Task: estimate the MS-PBEl result for the (10-10) surface of HfNb2C3 [P-3m1] (5.5 Å film).
Answer: WF 4.11 eV

Task: estimate the r2SCAN meta-GGA result for the point defect V_Se (q = 0) (3-fold site) in Ti2Se3 [P21/m] (30-atom host supercell).
Answer: DOS near E_F (about ±0.4 eV) 0.789 states/eV per atom